DFT results

formula, space group, system, method, remark, result
Rh, Fm-3m, "under a constant hydrostatic pressure of 8 GPa, in tension along [100], other stresses relaxed, stress and strain counted from the hydrostatic state", DFT-r2SCAN, "run without spin, though a magnetic state lies lower at the highest stress; past the first instability in r2SCAN", transverse strain ε⊥ orthogonal to [010] and the load under an applied tensile strain of 27.5% -6.1 %; transverse strain ε⊥ orthogonal to [010] and the load under an applied tensile strain of 30% -6.4 %; transverse strain ε⊥ orthogonal to [010] and the load under an applied tensile strain of 32.5% -6.8 %; transverse strain ε⊥ orthogonal to [010] and the load under an applied tensile strain of 35% -7.1 %; transverse strain ε⊥ orthogonal to [010] and the load under an applied tensile strain of 37.5% -7.4 %; transverse strain ε⊥ orthogonal to [010] and the load under an applied tensile strain of 40% -7.6 %
C (carbon), "Fd-3m, no. 227", "under a constant hydrostatic pressure of 8 GPa, in tension along [100], other stresses relaxed, stress and strain counted from the hydrostatic state", DFT-r2SCAN, -, transverse strain ε⊥ orthogonal to [010] and the load under an applied tensile strain of 45% 3.1 %
SrTiO3 (STO), "Pm-3m, no. 221", "cubic perovskite structure, in tension along [100], other stresses relaxed", DFT-r2SCAN, "in r2SCAN the structure is unstable, or nearly so, even before it's strained", transverse strain ε⊥ orthogonal to [010] and the load under an applied tensile strain of 30% -4.0 %
Si, Fd-3m, "under a constant hydrostatic pressure of 4 GPa, in tension along [111], other stresses relaxed, stress and strain counted from the hydrostatic state", DFT-r2SCAN, -, ε_trans along [1-10] at ε_axial = +15% -2.1 %; ε_trans along [1-10] at ε_axial = +17.5% -2.2 %; ε_trans along [1-10] at ε_axial = +20% -2.5 %; ε_trans along [1-10] at ε_axial = +22.5% -2.6 %; ε_trans along [1-10] at ε_axial = +25% -2.9 %